Calculated properties

Formula	System	Method	Remark	Result
electron-induced gas-phase heterolytic cleavage of TiCl3(NSi2H6) to TiCl3⁻ and NSi2H6⁺ with rearrangement of the cation	-	CCSD(T)//ωB97X-D3(BJ)	not checked against measurements; some of this molecule's thresholds have a large triples correction	thermochemical threshold energy at 0 K 7.86 eV
gas-phase dissociative electron attachment e⁻ + Fe(CO)3(NCMe) → Fe(CO)2(NCMe)⁻ + CO	NCMe: acetonitrile	ωB97M-V//ωB97X-D3(BJ)	not checked against measurements; spin-contaminated	thermochemical threshold energy at 0 K -0.26 eV
magnesium monoxide	Li-Ti pair (Li_Mg–Ti_Mg), charge 0, spin 1/2, about Cs symmetry, nucleus: O with 1 Ti at 2.09 Å and 5 Mg at 2.12 to 2.13 Å, 2.09 Å from the atom with the most spin, mean of 2 alike	HSE06	-	principal ¹⁷O hyperfine value (smallest in size) 4.61 MHz; principal ¹⁷O hyperfine value (middle in size) 5.10 MHz; principal ¹⁷O hyperfine value (largest in size) -7.01 MHz; core-polarization part of the isotropic ¹⁷O hyperfine coupling 1.88 MHz
zinc monoselenide	Au replacing Zn (Au_Zn), ground-state configuration in each charge state	DD-r2SCAN	not checked against measurements	isotropic principal value of the elastic dipole (positive if it expands the crystal) (charge -1, Fermi level at the valence band top) 2.3 eV
amorphous In-Ga-Zn oxide (In:Ga:Zn = 2:3:1)	12 O atoms (those within 4 Å of the defect) at interstitial H (charge -1; as H on metal; nearest metals Ga at 1.9 Å, Ga at 2.0 Å, In at 2.0 Å, Zn at 2.6 Å and In at 3.3 Å)	r2SCAN	not checked against measurements; a learned potential made the glass; usually not the lowest form at this charge; without the cell's charged background, about 0.2 eV higher per unit of positive charge	mean initial-state O 1s binding-energy shift (relative to the same atoms without the defect) -0.13 eV
RhCp(CO)2 adsorbed on Rh(211) precovered with 7.3 CO per nm²	in-plane cell area 1.78 nm²	rev-vdW-DF2	this method missed its lab check on clean surfaces; a bond is so stretched that an adsorbate may be little more than its pieces; it may split as it lands	change in adsorption energy from the clean surface (positive if weaker) 1.32 eV
aqueous cleavage of the Sn-O bond of Sn(CH3)2(OH)-OSn(OH)2CH3 (a cluster model of a tin-oxo resist) by acid hydrolysis with H3O⁺	reactants plus 3 explicit H2O, etchant conc. 1 M, hydrolysis route	ωB97M-V/SMD//B3LYP-D4	this method missed its lab check; the change with temperature is unreliable; rough, as its top isn't a saddle; the metal has fewer neighbors than in many solids, so may react far more easily than its film; the metal may hold too few waters; ωB97M-V's barriers on metals are below measured ones; forms with a further bridge, which can be much lower, were left out	Gibbs energy barrier at 80 °C (largest rise from the reactants or any minimum reached first) 31.2 kJ/mol; log10 of the Eyring rate per bond in s⁻¹ (80 °C, 1 mol/L of etchant) 8.3; Gibbs energy barrier at 160 °C (largest rise from the reactants or any minimum reached first) 30.7 kJ/mol; log10 of the Eyring rate per bond in s⁻¹ (160 °C, 1 mol/L of etchant) 9.3
clean β-Si3N4(10-10) slab	C atom (in C5H7O2; bonded to 3 H and C; one of 2 alike) of reacted acetylacetone (enol) (split into C5H7O2 (on Si) and H (on N)), adsorption density 0.76 nm⁻²	r2SCAN ΔSCF on r2SCAN+rVV10 geometries	not checked against measurements; other products may be lower; less sure, as electrons probably drifted into a level that the hole pulls down	core-level C 1s binding-energy shift (relative to C bonded to 3 H and C in gaseous Hacac, a mean over 2 such atoms) -0.07 eV; final-state (screening) part of the C 1s shift (relative to C bonded to 3 H and C in gaseous Hacac, a mean over 2 such atoms) -1.61 eV